Calculated properties

## monoclinic hafnium dioxide (P2₁/c), Tiᵢ, charge +3, spin 1/2, about C1 symmetry, nucleus: Ti with 6 O at 1.89 to 2.67 Å and 2 Hf at 2.57 to 2.69 Å, part of the defect and with the most spin
hybrid DFT (HSE06) results
remark: not checked against measurements
⁴⁷Ti QCC: 96.9 MHz
ηQ: 0.30

## a-Si₃N₄ surface bearing 4.3 NH₂ groups and 4.3 NH groups per nm², TaCl5 adsorbed, 1.16 nm² cell, gas at 10 Pa
transition-state theory on optB88-vdW//r2SCAN+rVV10 results
remark: not checked against measurements; includes a surface proton's move; one patch of a glass that a learned potential made; the slab has a lower form
log10 θ_mol,eq (fractional, non-reactive) at 250 °C: 0.0

## amorphous phase of InGaZnO₄ (270 K/ps quench), Zn atom (bonded to 4 O at 1.93 to 2.12 Å), defect-free, quenched sample 6
r2SCAN with semicore states results
remark: such values missed their lab check; a learned potential made the glass
electric quadrupole interaction constant C_Q(⁶⁷Zn): 25.4 MHz

## Mo-doped β-Ga₂O₃ (C2/m, 4.17% of Ga sites substituted, 1.6×10²¹ cm⁻³), periodic array of neutral dopants, site beside 6 O, at the undoped r2SCAN lattice, no spin-orbit coupling
DFT (r2SCAN) results
remark: not checked against measurements
conduction band velocity renormalization v/v_undoped at the nominal Fermi level for one electron per dopant (corrected for Brillouin-zone folding): 0.98
spectral weight retained by the unfolded CB at the energy that one electron per dopant would fill it to: 97 %
fraction of conduction-band weight on molybdenum at the level one electron per dopant would fill to: 0.7 %
contribution of the replaced host atom to the conduction band before doping, at the Fermi level for one electron per dopant: 2.0 %

## reaction of the F⁻ anion with Ge(OH)₃–SnH₃ (model compound for GeSn) that cleaves the Ge–Sn linkage in water, 3 further explicit waters, etchant at 1 mol/L, an alternative to the lowest path found, associative path
r2SCAN-D4/SMD//B3LYP-D4 results
remark: this method missed its lab check
Gibbs free energy barrier at 25 °C (largest rise from the reactants or any preceding minimum): 105.0 kJ/mol

## Si(100)-(2×1) with two H atoms per dimer, one at each end, surface Si atom (bonded to 3 Si, and to O of the adsorbate; level with the adsorbate-free surface's top heavy atom) beside reacted MeCHO (turned into C2H5O (with H from the slab, on Si)), coverage 0.85 per nm²
r2SCAN on r2SCAN+rVV10 geometries results
remark: other products may be lower
net Bader charge of the silicon atom in the ground state: 0.87 e
q_Bader(Si) with the core hole (hole charge included): -0.24 e

## non-crystalline In₂O₃, O atom (bonded to 4 In; 3.65 Å from the defect) at an O vacancy holding one H (charge +1; as H on metal; the missing O was bonded to 4 In; nearest metals In at 2.2 Å, In at 2.2 Å, In at 2.4 Å, In at 2.6 Å and In at 3.6 Å)
HSE06 on r2SCAN geometries results
remark: such values missed their lab check; a learned potential made the glass; includes a lasting rearrangement of the glass
C_Q(¹⁷O): -1.81 MHz

## Al₂O₃ on InGaZn₄O₇ (both amorphous), O atom (bonded to 3 Al at 1.79 to 1.87 Å; 2.1 Å from the defect's centre; 2.0 Å into the amorphous Al2O3 from the interface) at an O vacancy with added 2 H (charge +2; 1.2 Å into the amorphous Al2O3 from the interface) in a stack
hybrid DFT (HSE06) results
remark: one small model of the interface; includes a wider rearrangement of the stack
IAO atomic charge of oxygen in the electronic ground state: -0.91 e

## zincblende boron phosphide (F4̄3m), Si_P, charge -1
DFT (r2SCAN) results
Si displacement from the ideal lattice site: 0.00 Å

## aqueous conversion of [MoO3(C2H4NO2)]⁻ (distorted trigonal bipyramidal, singlet, ligand bound by 1 O on N and 1 carbonyl O, protonated at amide N) to [MoO3(C2H4NO2)(H2O)]⁻ (octahedral, singlet, ligand bound by 1 O on N and 1 carbonyl O, protonated at amide N), balanced by liquid water; ligand, in any protonation state: acetohydroxamate
r2SCAN-D4/SMD//B3LYP-D4 with no outer waters results
remark: not checked against measurements
Gibbs energy change under standard-state conditions at 25 °C: 12.0 kJ/mol

## a (100) superlattice of anatase TiO2 and ZrO2, 2 and 1 cation planes in turn, stress-free, space group C2/m, the ideal anatase cell's axes
DFT-PBEsol results
remark: not checked against measurements
unit-cell edge length a: 3.845 Å
lattice parameter b: 3.851 Å
c-axis length: 9.945 Å
formula unit volume Vfu: 36.82 Å^3
maximum deviation of the cell angles from 90°: 0.7 °

## dissociative electron attachment to gas-phase ZnCl(OH) yielding Zn(OH)⁻ + Cl
ωB97M-V//ωB97X-D3(BJ) results
remark: not checked against measurements
thermodynamic energy threshold E_thr at 0 K: 2.94 eV

## isolated neutral Si–Zr diatomic system, lowest electronic state found, relative to the separate atoms
scalar-relativistic ωB97M-V results
remark: not checked against measurements
pair potential V(r) at r = 1.1 Å: 71.35 eV
pair potential V(r) at r = 1.2 Å: 46.01 eV
pair potential V(r) at r = 1.3 Å: 29.26 eV
pair potential V(r) at r = 1.4 Å: 18.31 eV
pair potential V(r) at r = 1.5 Å: 11.08 eV
pair potential V(r) at r = 1.6 Å: 6.419 eV

## gas-phase EI fragmentation ZrOBr + e⁻ → [ZrBr]⁺ + O + 2e⁻
CCSD(T)//ωB97X-D3(BJ) results
remark: not checked against measurements; some of this molecule's thresholds have a large triples correction
thermodynamic energy threshold E_thr at 0 K: 14.53 eV

## Ru (0001), bare, RuO4 adsorbed on a full inhibitor layer of iodoethane (bound by EtI → C2H4* + I* + ½ H2; 2.5 per nm²), 1.57 nm² cell
optB88-vdW//r2SCAN+rVV10 results
remark: not checked against measurements; its electronic state is in doubt; the inhibitors move aside, over an unknown barrier
adsorption energy of the intact molecule, negative when bound: -3.17 eV

## polar orthorhombic (Pca21) ZrO2 with Bi on 18.8% of the cation sites and compensating vacancies on 4.69% of the O sites, stress-free, one quasi-random Zr26Bi6O61 cell, single domain, axis 1 the long one and 3 along the polarization as counted from fluorite
DFT-PBEsol results
remark: not checked against measurements; a more distorted form of the stress-free polar phase is lower
stiffness coefficient C11: 267 GPa
stiffness coefficient C22: 250 GPa
stiffness coefficient C33: 292 GPa
stiffness coefficient C23: 110 GPa
stiffness coefficient C13: 89 GPa
stiffness coefficient C12: 101 GPa

## the gas-phase dissociative electron attachment e⁻ + MoMeF3 → MoMeF2 + F⁻
r2SCAN-D4//ωB97X-D3(BJ) results
remark: not checked against measurements
thermodynamic energy threshold E_thr at 0 K: 1.94 eV

## amorphous In-Ga-Zn oxide (In:Ga:Zn = 3:1:1), O atom (neighbours Ga at 1.82 Å (which has 4 O), In at 2.07 Å (5 O), In at 2.09 Å (6 O)), defect-free, quenched sample 4, 1 eV broadening, energy scale calibrated to ZnO's measured peak
r2SCAN with a full core hole results
remark: such values missed their lab check; a learned potential made the glass
rising-edge energy at 0.25 Mb in the O K-edge absorption spectrum: 532.01 eV
center of gravity of the O K-edge absorption from 528 to 548 eV: 538.81 eV
position of the 1st of 4 absorption peaks at the O K edge: 534.8 eV
O K-edge NEXAFS peak energy (2nd peak out of 4): 537.2 eV
photon energy at the 3rd of 4 O K-edge absorption maxima: 540.3 eV
4th peak energy in O K-XANES (of 4 peaks): 545.3 eV

## Mg/Zr co-substituted wurtzite-type AlN with cation fractions x_Mg = 25% and x_Zr = 25% and the dopants successively filling adjacent cation planes normal to [0001], stress-free, Al24Mg12Zr12N48 cell
r2SCAN+rVV10 results
mean Bader charge on Mg atoms: 1.69 e
mean Bader charge on Zr atoms: 2.23 e
mean Bader charge on Al atoms: 2.49 e
mean Bader charge on N atoms: -2.22 e

## isolated neutral Lu–Pt diatomic system, lowest electronic state found, positive if the Pt end is positive
scalar-relativistic r2SCAN results
μ(R = 1.6 Å): -1.45 D
μ(R = 1.8 Å): -1.90 D
μ(R = 2 Å): -2.55 D

## W (110), bare, reaction MoOCl4 → MoOCl3* + Cl* at a full inhibitor layer of (dimethylamino)trimethylsilane (bound by SiMe3(NMe2) → SiC5H14N* + ½ H2; 2.0 per nm²), 1.48 nm² cell, gas at 10 Pa
transition-state theory on optB88-vdW//r2SCAN+rVV10 results
remark: not checked against measurements; other bonds change too; the inhibitors move aside, over an unknown barrier; with estimated vibrations
log10(k_rev/s⁻¹) at 400 °C: 8.3

## monoclinic ZrO2 (P21/c), S on O's site, on the O site with 3 Zr neighbours at a mean 2.09 Å, net spin 0 μB at charge +6 and 1 μB at charge +5, in a metastable form at charge +6
DFT (r2SCAN) results
remark: it has rearranged away from the named sites; one charge is never the lowest (negative U); an unsure charge correction; one vibration describes it poorly; the host also self-traps holes; from an extrapolated curve; such barriers missed their lab check, and real ones can be far lower
ΔEb for h⁺ capture (Marcus), initial charge state +5: 0.15 eV

## gas-phase dissociative electron attachment e⁻ + InH2(hmds) → InH(hmds) + H⁻, hmds: bis(trimethylsilyl)amido
PBE0-D3(BJ)//ωB97X-D3(BJ) results
remark: not checked against measurements
thermodynamic energy threshold E_thr at 0 K: 2.25 eV

## gaseous Rh(acac)(CO)⁺, cation of: (acetylacetonato)(carbonyl)rhodium
ωB97M-V//ωB97X-D3(BJ) results
GS spin multiplicity: 2